amorphous InGaZnO4 of low density (5.53 g/cm³), O atom (bonded to 2 Ga and 1 Zn; 2.89 Å from the defect) at interstitial H (charge +1; as a hydroxyl; nearest metals Ga at 2.3 Å, Zn at 2.6 Å, Zn at 2.7 Å, Ga at 2.9 Å and In at 3.1 Å); r2SCAN meta-GGA (remark: not checked against measurements; a learned potential made the glass; without the cell's charged background, about 0.2 eV higher per unit of positive charge; with the core hole its sign may differ); initial-state chemical shift of the O 1s binding energy from its mean in the defect-free film 0.36 eV; initial-state O 1s core-level shift (CLS) from the same atom's binding energy in the pristine structure 0.10 eV